* orthorhombic scandium disilicate (space group Pnma): r2SCAN+rVV10 magnetic moment 0.0 μB per atom
* tetragonal Mg3BeSe4 (space group I-42m), temperature: 300: Boltzmann equation in PET-MAD, on a structure that the potential relaxed and DFT didn't mean lattice thermal conductivity at 300 K by the Boltzmann equation in a learned potential 20.36 W/(m K), lattice thermal conductivity in its best direction at 300 K by the Boltzmann equation in a learned potential 20.99 W/(m K), lattice thermal conductivity in its worst direction at 300 K by the Boltzmann equation in a learned potential 19.11 W/(m K), ratio of the best direction's lattice thermal conductivity to the worst's at 300 K by the Boltzmann equation in a learned potential 1.10, mean lattice thermal conductivity with one isotope of each element at 300 K by the Boltzmann equation in a learned potential 22.30 W/(m K), mean width of the phonons, as a share of their frequency, at 300 K by the Boltzmann equation in a learned potential 0.63 %
* monoclinic Sr2CuTaO6 (space group C2/m): r2SCAN+U with independent particles and r2SCAN+U's gap spread of the onset of absorption between polarisations 0.02 eV, electronic permittivity by independent particles 8.20, absorption coefficient at 589 nm 40.72 per μm
* monoclinic Cs4Tl2Ti2O7 (space group P2_1/c): r2SCAN shear modulus 8 GPa, Young's modulus 22 GPa
* rhombohedral ScInO3(01-12) surface (space group R3c): r2SCAN surface energy 1.3 J/m²
* orthorhombic Ba2CeThAs4 (space group Imma): r2SCAN+rVV10 computed band gap 0.6 eV
* monoclinic Ti2NbO (space group P2_1), spin-orbit: if heavy: r2SCAN with the coupling to phonons Sommerfeld coefficient γ in r2SCAN, with any correction for spin-orbit coupling 6.41 mJ/(mol K²)
* rhombohedral Mg4NiO5 (space group R-3m), temperature: 300: r2SCAN+U (remark: without scattering by spins) lattice thermal conductivity in its best direction at 300 K by the Boltzmann equation in r2SCAN+U 24.83 W/(m K), mean lattice thermal conductivity with one isotope of each element at 300 K by the Boltzmann equation in r2SCAN+U 22.95 W/(m K), lattice thermal conductivity along a at 300 K by the Boltzmann equation in r2SCAN+U 24.83 W/(m K), lattice thermal conductivity along b at 300 K by the Boltzmann equation in r2SCAN+U 24.83 W/(m K), lattice thermal conductivity along c at 300 K by the Boltzmann equation in r2SCAN+U 13.50 W/(m K)